DFT results

Task: estimate the r²SCAN result for cubic Ca$_{3}$TlCs$_{4}$F$_{12}$ (space group No. 229).
Answer: Tl-projected spin moment magnitude from a calculation with spin-orbit coupling 0.23 μ_B